Simulation summary

- KAuTe2 (P4/mbm), (100) surface, 16.1 Å film: DFT (LDA) electron affinity 4.49 eV
- As3S2TeY6 (C2/m), neutral As vacancy (site 2 of 2), 36-atom supercell, elemental reference states: DFT-PBEsol (remark: doubtful: it relaxed to a cell whose proportions differ from the given one's by over 8%) formation energy 3.67 eV
- BaSi2 (P4332), neutral Ba vacancy, 48-atom cell: DFT (r2SCAN) mean outward shift of the defect site's first shell of neighbours -0.007 Å, largest shift of a host atom 0.114 Å
- thorium iridium silicide (ThIrSi3) (I4mm), neutral Th vacancy, 25-atom supercell, elemental reference states: DFT (r2SCAN) formation energy 3.70 eV